r²SCAN predicts that LiCdSeCl [R3m, #160] (at the lattice parameters of LiMgSeCl) has a theoretical direct band gap of 2.119 eV.

MS0 predicts that ZrWMo2Si8 [P4/mmm] has a mean atomic volume of 14 Å3/atom.

r²SCAN+rVV10 gives GaGeIO6 [P312] an orientationally averaged effective hole mass (harmonic average) of 0.549 m_0.

HSE06 predicts that K$_{2}$NaI$_{3}$ (potassium sodium iodide) [Immm, #71] has a theoretical energy gap of 4.7 eV.